Computed values

silicon carbide (space group F-43m), in shear on (111) along [-1-12], other stresses relaxed / PBEsol / Cauchy shear stress τ under 21% shear deformation: 38.2 GPa / Cauchy shear stress τ under 24.5% shear deformation: 43.5 GPa / Cauchy shear stress τ under 28% shear deformation: 47.1 GPa / Cauchy shear stress τ under 29.8% shear deformation: 48.1 GPa / Cauchy shear stress τ under 31.5% shear deformation: 47.4 GPa / Cauchy shear stress τ under 35% shear deformation: 41.8 GPa
STO (space group Pm-3m), cubic perovskite structure, in shear on (001) along [110], other stresses relaxed / RPBE (remark: in r2SCAN the structure is unstable, or nearly so, even before it's strained) / Cauchy shear stress τ under 1.4% shear deformation: 1.48 GPa / Cauchy shear stress τ under 3.5% shear deformation: 3.71 GPa / Cauchy shear stress τ under 7% shear deformation: 7.43 GPa / Cauchy shear stress τ under 10.5% shear deformation: 11.1 GPa / Cauchy shear stress τ under 14% shear deformation: 14.8 GPa / Cauchy shear stress τ under 17.5% shear deformation: 18.4 GPa
rhodium metal (space group Fm-3m), in shear on (111) along [1-10], other stresses relaxed / PBEsol / Cauchy shear stress τ under 15.3% shear deformation: 15.6 GPa / Cauchy shear stress τ under 17.5% shear deformation: 15.3 GPa / Cauchy shear stress τ under 21% shear deformation: 12.6 GPa
indium(III) phosphide (space group F-43m), under a constant hydrostatic pressure of 4 GPa, in shear on (111) along [11-2], other stresses relaxed, stress and strain counted from the hydrostatic state / r2SCAN / Cauchy shear stress τ under 21% shear deformation: 3.37 GPa / Cauchy shear stress τ under 24.5% shear deformation: 3.60 GPa / Cauchy shear stress τ under 28% shear deformation: 3.79 GPa / Cauchy shear stress τ under 31.5% shear deformation: 3.88 GPa / Cauchy shear stress τ under 35% shear deformation: 3.87 GPa / Cauchy shear stress τ under 38.5% shear deformation: 3.83 GPa